Simulation summary

Calculations on gaseous Sn(NEtMe)3 (name: tris(ethylmethylamido)tin) with G0W0@ωB97X-D3(BJ)//ωB97X-D3(BJ) (remark: not checked against measurements) yield a binding energy of occupied level 25 counted down from the HOMO, degenerate levels counted once of 23.7 eV and a binding energy of occupied level 26 counted down from the HOMO, degenerate levels counted once of 27.0 eV.
Calculations on gaseous NiCl2(tmeda) (name: dichloro(tetramethylethylenediamine)nickel) with G0W0@ωB97X-D3(BJ)//ωB97X-D3(BJ) (remark: not checked against measurements) yield a binding energy of occupied level 25 counted down from the HOMO, degenerate levels counted once of 13.9 eV, a binding energy of occupied level 26 counted down from the HOMO, degenerate levels counted once of 14.2 eV, a binding energy of occupied level 27 counted down from the HOMO, degenerate levels counted once of 14.3 eV, a binding energy of occupied level 28 counted down from the HOMO, degenerate levels counted once of 14.7 eV, a binding energy of occupied level 29 counted down from the HOMO, degenerate levels counted once of 14.9 eV and a binding energy of occupied level 30 counted down from the HOMO, degenerate levels counted once of 15.0 eV.
With G0W0@ωB97X-D3(BJ)//ωB97X-D3(BJ), we obtain for gaseous Mo(CO)4(SMe2) (name: tetracarbonyl(dimethyl sulfide)molybdenum) (remark: not checked against measurements) a binding energy of occupied level 25 counted down from the HOMO, degenerate levels counted once of 34.1 eV.
Calculations on gaseous Si(OMe)2(OiPr) (name: isopropoxodimethoxosilicon) with G0W0@ωB97X-D3(BJ)//ωB97X-D3(BJ) (remark: not checked against measurements) yield a binding energy of occupied level 25 counted down from the HOMO, degenerate levels counted once of 31.5 eV.